Q: What does PBEsol on r2SCAN+rVV10 geometries give for anatase-type TiO2 doped with 2 Ti-site P and 2 O-site N per 8 formula units (lowest arrangement found, stress-free, space group P21, the ideal anatase cell's axes a ≤ b) (remark: not checked against measurements)?
A: The average oxygen Born charge along a is -2.85 e, the mean Born effective charge Z*bb of O is -2.85 e, the mean O Born charge Z* parallel to the c axis is -2.16 e, the average nitrogen Born charge along a is -2.40 e, the mean Born effective charge Z*bb of N is -2.40 e and the mean N Born charge Z* parallel to the c axis is -3.22 e.

Q: What does r2SCAN+rVV10 give for an O atom (in C4H10AlO; bonded to C and Al, and to Ru of the surface) of reacted AlMe2(OiPr) (split into C4H10AlO (on Ru) and CH4 (with H from the slab, with no bond to the surface)) on Ru(0001) with 1 ML of H in fcc sites (coverage 0.99 per nm²) (remark: other products may be lower)?
A: The O-C bond distance is 1.43 Å, the O-Al bond distance is 1.74 Å, the O–Ru(surf) bond length is 2.31 Å and the height above the topmost non-hydrogen atom of the adsorbate-free surface is 2.3 Å.

Task: estimate the transition-state theory on r2SCAN+rVV10 result for the reaction O-H* + MoF6 → O-MoF5* + HF at a full inhibitor layer of bis(dimethylamino)dimethylsilane (bound by SiMe2(NMe2)2 + H* → SiC4H12N* + C2H7N; 1.8 per nm²), less one molecule per cell, on a-Al2O3 (7.2 OH/nm²) (1.11 nm² cell, gas at 10 Pa) (remark: not checked against measurements; one patch of a glass that a learned potential made; the slab has a lower form; with estimated vibrations).
Answer: log10(net TOF / s⁻¹) at 250 °C, without competing reactions 4.2, log10(net TOF / s⁻¹) at 400 °C, without competing reactions 4.0 and log10(net TOF / s⁻¹) at 550 °C, without competing reactions 3.5

Task: estimate the DFT (r2SCAN) result for Mg on Ti's site in tetragonal SrTiO3 (space group I4/mcm) (charge -2, atom: Ti with 6 O at 1.84 to 2.04 Å, 3.9 Å from the defect).
Answer: ground-state Bader charge of Ti 2.27 e and change in Ti Bader charge relative to the perfect crystal -0.02 e

Q: What does HSE06-D3(BJ)//r2SCAN+rVV10 give for the etch step *Ga + *AsH2 + HCl(g) → *Ga-Cl + AsH3(g) (HCl turning AsH2 into AsH3; once the site has reacted with 1 HCl) on GaAs(110), with one OH on each top Ga and one H on each top As (1.35 nm² cell) (remark: not checked against measurements; other bonds change too; the surface is metastable, as it has a lower form)?
A: The adsorption energy of the unreacted molecule (negative = exothermic) is -0.54 eV and the reaction energy from the separated reactants to the separated products, at the best site found is -0.16 eV.

Task: estimate the DFT (r2SCAN) result for a Zn atom (bonded to 4 O; 3.59 Å from the defect) at interstitial H (charge +1; as a hydroxyl; nearest metals Zn at 2.4 Å, Ga at 2.5 Å, Ga at 2.5 Å, In at 2.6 Å and In at 3.0 Å) in low-density amorphous InGaZnO4 (5.53 g/cm³) (remark: not checked against measurements; a learned potential made the glass; without the cell's charged background, about 0.2 eV higher per unit of positive charge; with the core hole its sign may differ).
Answer: Zn 1s binding energy shift in the initial-state approximation, relative to the Zn mean in the pristine film 0.06 eV and initial-state Zn 1s core-level shift (CLS) from the same atom's binding energy in the pristine structure 0.09 eV

Task: estimate the B2GP-PLYP-D3(BJ)//ωB97X-D3(BJ) result for gaseous Fe(allyl)2 (name: bis(allyl)iron) (remark: not checked against measurements; a ground state's spin is unsure; an electronic state is unsure).
Answer: vertical detachment energy of the anion 1.53 eV

Task: estimate the ωB97X-D3(BJ) result for gaseous Rh(iPr-amd)(CO)⁺ (doublet, cation of: carbonyl(N,N'-diisopropylacetamidinato)rhodium).
Answer: Hirshfeld atomic charge of Rh 0.42 e, Hirshfeld charge on the N,N'-diisopropylacetamidinato ligand 0.49 e, net Hirshfeld charge on coordinated CO 0.09 e, Hirshfeld Nα − Nβ for the Rh atom 0.50, Hirshfeld spin population on the N,N'-diisopropylacetamidinato ligand 0.51 and Hirshfeld spin population on the carbonyl ligand -0.01

Task: estimate the ωB97X-D3(BJ) result for the product complex of the gas-phase reaction Ru(C2H5)Cp(CO)2 + SiH(OSiH3)3 → RuHCp(CO)2 + Si(OSiH3)3(CH2CH3) (singlet; second reactant: a molecular model of a hydride; surface modeled: silica).
Answer: interatomic distance R(Ru-C) for the bond cleaved during the reaction 4.20 Å, Mayer bond order (MBO) of the Ru–C bond cleaved during the reaction 0.00, interatomic distance R(Si-H) for the bond cleaved during the reaction 3.00 Å, Mayer bond order (MBO) of the Si–H bond cleaved during the reaction 0.00, Ru–H separation for the bond created by the reaction 1.58 Å and bond order (Mayer) of the Ru–H bond formed on going from reactants to products 0.81

Q: What does DFT (r2SCAN) give for an O atom (bonded to 4 In at 2.18 to 2.26 Å) in amorphous In-Ga-Zn oxide (In:Ga:Zn = 10:1:1) (defect-free, quenched sample 2) (remark: such values missed their lab check; a learned potential made the glass)?
A: The oxygen-17 quadrupolar coupling C_Q is 3.07 MHz and the η (EFG) is 0.40.

Q: What does r2SCAN+rVV10 give for single manganese adatom on suspended monolayer GaS without defects (remark: not checked against measurements; assumes that the spin changes freely)?
A: The through-plane migration barrier across the sheet from the deepest site is 1.42 eV.

Q: What does r2SCAN+rVV10 give for a vacuum-separated Hf0.5Zr0.5O2 (101) slab containing 8 cation planes and constructed from the non-centrosymmetric orthorhombic structure (space group Pca2_1) (polar axis c, Hf and Zr in alternate planes, with 1 × (O replaced by NH) on each face per 37 Å² cell) (remark: not checked against measurements)?
A: The layer-resolved ECoN, cation layer 7 from the positive (P+) polar surface is 6.3 and the layer-resolved ECoN, cation layer 8 from the positive (P+) polar surface is 5.0.

Task: estimate the ωB97M-V//ωB97X-D3(BJ) result for the gas-phase ion-pair formation e⁻ + NHSiMe3 → SiMe3⁺ + NH⁻ + e⁻ (parent molecule: trimethylsilylaminyl radical) (remark: not checked against measurements).
Answer: thermodynamic energy threshold E_thr at 0 K 9.75 eV

Q: What does optB88-vdW//rev-vdW-DF2 give for the surface reaction cyclo[CH(SiI2)CHCHCHCH]* → cyclo[CH(SiI)CHCHCHCH]* + I* over the Si-terminated (111) plane of NiSi2 (remark: not checked against measurements)?
A: The energy change of the surface reaction, each species adsorbed on its own is 0.01 eV.

Task: estimate the ωB97M-V/SMD//B3LYP-D4 result for the first intermediate in the aqueous oxidation of the Si-Si bond of SiH2(OH)-Si(SiH3)(GeH3)2 (a cluster model of SiGe) by H2O2 (3 further explicit waters, etchant at 1 mol/L, multistep oxidation; at this point: adduct).
Answer: Wiberg bond order (WBO) of the silicon–silicon bond to the leaving group 0.85, IAO atomic charge at the Si centre 0.92 e and IAO partial charge of the leaving silicon atom -0.16 e

Task: estimate the TASK on r2SCAN geometries result for W-substituted SnO2 (P42/mnm, 3.12% of the Sn sublattice, dopant concentration 8.6×10²⁰ cm⁻³) (periodic array of neutral dopants, at the undoped r2SCAN lattice, no spin-orbit coupling) (remark: not checked against measurements; dopant states pin the Fermi level, so the carrier count is an estimate).
Answer: theoretical mean energy of the majority-spin in-gap impurity band above the valence band maximum 1.94 eV, theoretical E_min − E_VBM for the majority-spin impurity band in the gap 1.93 eV, theoretical upper edge of the majority-spin impurity band in the gap, measured from the valence band maximum 1.95 eV, electron filling of the in-gap majority-spin dopant band 100 %, degree of localisation on W of the majority-spin impurity band in the gap 71 % and fraction of the majority-spin in-gap impurity band localized on the nearest neighbors of W 9 %

Task: estimate the r2SCAN+rVV10 result for a free-standing (010) film of 6 cation layers cut from monoclinic (P21/c) HfO2 (with 1 × (O added as a peroxide) on each face per 26 Å² cell) (remark: not checked against measurements; the k-mesh can miss a band edge).
Answer: E_vac − E_CBM(bulk) averaged over both faces 3.61 eV

Q: What does DFT (r2SCAN) give for orthorhombic antipolar ZrO2 (space group No. 61, Pbca) containing magnesium on 3.12% of its cation sites and charge-balancing oxygen vacancies on 1.56% of its O sites (clamped to the polar phase's (111) plane at -1% biaxial strain, in its own lowest orientation, one quasi-random Zr31MgO63 cell) (remark: not checked against measurements)?
A: The theoretical energy gap (counting any defect levels) is 4.16 eV.

Task: estimate the r2SCAN+rVV10 result for pseudomorphic Ni on W(100) (2 monolayers) (remark: the slab's magnetism may be an artefact).
Answer: work function, φ 4.04 eV, closest film–substrate contact to W, first film layer 2.53 Å, net atomic charge from Bader analysis, per first-layer atom -0.38 e, absolute Hirshfeld spin moment per atom of the top layer 0.03 Bohr magnetons and Ed − EF of the surface layer -1.26 eV

Q: What does r2SCAN+rVV10 give for 1,2,4-triazole adsorbed on Si(100)-(2×1), with one H on each dimer atom (coverage 0.85 per nm², intact)?
A: The surface distortion energy is 0.01 eV, the energy cost of distorting the adsorbate from its free geometry to its adsorbed geometry is 0.00 eV, the adsorbate-surface interaction energy relative to the deformed fragments is -0.29 eV and the nonlocal vdW term of the adsorption energy is -0.16 eV.

Task: estimate the r2SCAN-D4/SMD//B3LYP-D4 result for the aqueous cleavage of the Hf-O bond of Hf(OH)3-OHf(OH)3 (a cluster model of HfO2) by HF2⁻ (2 further explicit waters, etchant at 1 mol/L, a path on which the metal first binds the new group) (remark: this method missed its lab check; includes the metal's uptake of water; the metal may hold too few waters; forms with a further bridge, which can be much lower, were left out).
Answer: reactant-complex free energy at 25 °C, referenced to the free reactants -41.7 kJ mol⁻¹, Gibbs free energy change at 25 °C from the separated reactants to transition state 1 (Hf-F bond-forming step) -26.3 kJ mol⁻¹, free energy of intermediate 1 (bond not yet cleaved, new ligand other than water bound to the metal) at 25 °C with respect to the separated reactants -102.7 kJ mol⁻¹, Gibbs free energy of the second transition state (H transfer) relative to the separated reactants at 25 °C -87.0 kJ mol⁻¹, Gibbs free energy of the second intermediate (bond intact, new non-water ligand on the metal) relative to the separated reactants at 25 °C -105.6 kJ mol⁻¹ and Gibbs free energy of TS3 (Hf-F bond formation) relative to the separated reactants at 25 °C -88.1 kJ mol⁻¹

Task: estimate the HSE06 ΔSCF on r2SCAN geometries result for an O atom (of a hydroxyl; neighbours In at 2.14 Å (which has 6 O), In at 2.19 Å (6 O), In at 2.39 Å (6 O); H at 0.989 Å; 0.99 Å from the defect) at an O vacancy holding two H (charge +2; as one H on metal and a hydroxyl; the missing O was bonded to 4 In; nearest metals In at 2.0 Å, In at 2.1 Å, In at 2.4 Å, In at 2.6 Å and In at 3.5 Å) in a-InZnO (In:Zn = 1:1) (remark: a learned potential made the glass; without the cell's charged background, about 0.2 eV higher per unit of positive charge).
Answer: O 1s XPS binding energy shift vs. the mean over O atoms in the defect-free film 1.35 eV

Q: What does r2SCAN+rVV10 give for CoCp2 adsorbed on α-cristobalite SiO2(101) with 2.4 OSiMe3 and 2.4 OH per nm² (coverage 0.61 per nm², intact) (remark: distant slab atoms move, so it may depend on the cell's size; one of several forms of this termination)?
A: The q_ads (Bader, net) is 0.01 e, the ΔE_vac on adsorption is -0.02 eV and the unsigned net spin moment of the adsorbate by Hirshfeld population analysis is 0.98 Bohr magnetons.

Task: estimate the r2SCAN + defect scattering theory result for iridium incorporated on the cobalt sublattice (IrCo) in CoSi (space group #198) (remark: not checked against measurements; only the initial slope, as a whole at.% may add far less; may not be converged with the cell's size; spin-orbit coupling would change it).
Answer: residual resistivity per atomic percent in the dilute limit 46.4 μΩ cm per at.%

Q: What does r2SCAN+rVV10//rev-vdW-DF2 give for the reaction SiF2* → SiF* + F* on Si-terminated TaSi2(10-12) (remark: the same calculation in rev-vdW-DF2 missed its lab check; the surface itself rearranges)?
A: The reaction barrier measured from the adsorbed reactant is 0.50 eV and the saddle-point energy with respect to the gaseous reactant is -1.61 eV.

Task: estimate the DFT (r2SCAN) result for complex of one Rh atom on an Si site and one Si vacancy in Rh2Si (space group #62) (remark: not checked against measurements; a lower path may exist).
Answer: saddle-point volume minus initial-state volume for a jump along b 7.1 Å3, ν0 (Vineyard), b-axis hop 3.7 THz and absolute value of the imaginary vibrational frequency of the transition state for the hop along b 5.4 THz

Task: estimate the RPBE on r2SCAN geometries result for an added Cu atom in a-Ni50Zr50 (relaxed from the largest voids, mean over sites) (remark: not checked against measurements; a learned potential made the glass).
Answer: formation energy in the Cu-rich limit (bulk Cu reference) 0.15 eV and solution energy at the saddle point of the lowest-barrier hop, relative to bulk Cu 0.83 eV

Task: estimate the r2SCAN ΔSCF on HSE06 geometries result for a Si atom (bonded to 3 O at 1.65 to 1.74 Å and 1 Ti at 2.61 Å; bonded to the added Ti; 1.3 Å into the amorphous SiO2 from the interface) at Ti on Hf's site (charge -4; spin moment 2 μB; at the interface) in a stack of a-HfO2 on a-SiO2 (remark: atoms' shifts narrowly missed their lab check; one small model of the interface; the mean of any spin-split line; includes a wider rearrangement of the stack; atoms move off their sites; the frozen core made Si's shifts 12% too large in test molecules).
Answer: Si 2p core-level shift (CLS) referenced to the same atom in the defect-free cell -2.50 eV

Task: estimate the r2SCAN+rVV10 result for a surface Cu atom (bonded to 9 Cu, and to I of the adsorbate; level with the adsorbate-free surface's top heavy atom; one of 11 alike) beside reacted GeI4 (split into GeI (on Cu) and 3 × I (on Cu)) on Cu(111) (clean surface) (coverage 1.14 per nm²) (remark: other products may be lower).
Answer: shortest Cu–Cu bond length 2.48 Å, longest Cu–Cu bond length 2.55 Å and surface–adsorbate Cu–I bond length 2.71 Å

Q: What does DFT (r2SCAN) give for germanium incorporated on the titanium sublattice neighboring a titanium monovacancy (GeTi–VTi) in C54 TiSi2 (space group #70) (in the lowest form on its migration path) (remark: a rival form or path lies close; not checked against measurements)?
A: The lowest principal elastic dipole moment (positive sign: defect expands the lattice) is -8.4 eV, the middle principal value of the elastic dipole tensor Pij (positive = expands the crystal) is 1.4 eV and the P1 (elastic dipole principal values ordered P1 ≥ P2 ≥ P3, positive for dilatation of the crystal) is 9.5 eV.

Q: What does rev-vdW-DF2 on r2SCAN+rVV10 geometries give for single Ti atom on suspended single-layer 1H-WSe2 with one V_Se in the top face (remark: the same calculation in r2SCAN+rVV10 missed its lab check)?
A: The E_ads at the most favorable site, referenced to the isolated atom, positive for binding is 5.30 eV, the energy of the transition state for crossing the sheet, with the free atom as zero is -1.70 eV, the most favourable site energy, adatom on the perfect sheet taken as zero is -3.55 eV and the transition-state energy for passing through the sheet, relative to an adatom on the pristine sheet is 0.05 eV.

Task: estimate the LAK on r2SCAN geometries result for a Ga atom (neighbours O at 1.81, 1.85 and 1.89 Å; H at 1.61 Å; nearest metal Ga at 3.19 Å; 1.61 Å from the defect) at an O vacancy holding two H (charge +2; as one H on metal and a hydroxyl; the missing O was bonded to 2 In, 1 Ga and 1 Zn; nearest metals Ga at 1.9 Å, Zn at 2.4 Å, In at 2.7 Å, In at 3.0 Å and In at 3.7 Å) in amorphous In-Ga-Zn oxide (In:Ga:Zn = 3:2:1) (remark: such values missed their lab check; a learned potential made the glass).
Answer: quadrupole interaction constant C_Q of the ⁷¹Ga nucleus 20.1 MHz and η (EFG) 0.52